We ran r²SCAN on Mn2 N1 Rh1 (R-3m) and found that its cell volume per atom is 12 A^3/atom.
When Y2Ir3Si (P63/mmc) is calculated with r²SCAN, the cell volume per atom is 17 A^3/atom.
When Ba2 Cu3 F2 O4 (I4/mmm) is calculated with r2SCAN+U, the cell volume per atom is 15 A^3/atom.
We ran r²SCAN on La12Ni6Al (Im-3) and found that its cell volume per atom is 28 A^3/atom.